First-principles data

ωB97X-D3(BJ) predicts that the gas-phase abstraction RhH(CO)4 + CF3 → Rh(CO)4 + CHF3 has a molar reaction entropy ΔrS at T = 298 K and p = 1 bar of 0.9 J/(mol K) and a ZPE correction to ΔH_rxn of 10.6 kJ mol⁻¹.
ωB97X-D3(BJ) predicts that MoO(CH3)3Cl + Al(CH3)3 → MoO(CH3)4 + Al(CH3)2Cl (gas-phase ligand exchange) has a molar reaction entropy ΔrS at T = 298 K and p = 1 bar of 14.2 J/(mol K) and a ZPE correction to ΔH_rxn of -2.0 kJ mol⁻¹.
ωB97X-D3(BJ) predicts that the gas-phase reaction SiH2I2 + PH3 → PH2SiH2I + HI has a molar reaction entropy ΔrS at T = 298 K and p = 1 bar of 2.1 J/(mol K) and a ZPE correction to ΔH_rxn of -4.2 kJ mol⁻¹.